First-principles data

Compound & Symmetry & System & Functional & Remark & Result \\
\hline
a-In–Ga–Zn–O with cation ratio In:Ga:Zn = 1:1:4 & - & H atom (of a hydroxyl; nearest O at 0.974 and 1.87 Å; its O has Zn at 2.01 Å (which has 4 O), In at 2.19 Å (6 O), Zn at 2.28 Å (5 O)) at an O vacancy holding two H (charge +2; as one H on metal and a hydroxyl; the missing O was bonded to 2 Ga and 1 Zn; nearest metals Ga at 1.8 Å, Zn at 1.9 Å, Ga at 2.0 Å, Ga at 3.2 Å and Ga at 3.4 Å) & HSE06 on r2SCAN geometries & such values missed their lab check, which had only other elements; a learned potential made the glass & quadrupole coupling C_Q of ²H 0.262 MHz; field-gradient asymmetry η 0.04 \\
4H-SiC & - & (O$_{\mathrm{C}}$–B$_{\mathrm{Si}}$) defect complex, 4H polytype, charge +1, on the Si site with 4 C at 1.88 to 1.89 Å and the C site with 4 Si at 1.88 to 1.90 Å, atom: B with 3 C at 1.63 Å, part of the defect & PBEsol ΔSCF on r2SCAN geometries & such values missed their lab check, which had only other elements & core-level B 1s binding-energy shift (relative to B on Si's site at charge -1) 1.15 eV \\
InP (indium phosphide) & F$\bar{4}$3m & ordered alloy with gallium at a site fraction x = 1/4 on the indium sublattice, charge-neutral In$_3$GaP$_4$ cell with P$\bar{4}$3m symmetry, under [111] uniaxial tensile stress, remaining stresses zero & DFT (r2SCAN) & - & volume change (at 13.2% tensile strain) 9.2 %; volume change (at 14.1% tensile strain) 9.9 %; volume change (at 14.6% tensile strain) 10.3 %; volume change (at 14.8% tensile strain) 10.6 %; volume change (at 15% tensile strain) 10.7 % \\
low-density amorphous structure of InGaZnO$_4$ at 5.24 grams per cubic centimetre & - & Zn atom (bonded to 4 O; 3.83 Å from the defect) at an O vacancy holding one H (charge -1; as H on metal; the missing O was bonded to 2 In and 2 Zn; nearest metals Zn at 2.1 Å, In at 2.2 Å, In at 2.3 Å, Zn at 2.3 Å and Ga at 3.4 Å) & DFT (r2SCAN) & such values missed their lab check; a learned potential made the glass; it may ionize in a larger cell; metals trap two of the electrons, and in HSE06 such forms are almost never as stable as charge +1 & quadrupole coupling C_Q of ⁶⁷Zn -32.9 MHz; field-gradient asymmetry η 0.65 \\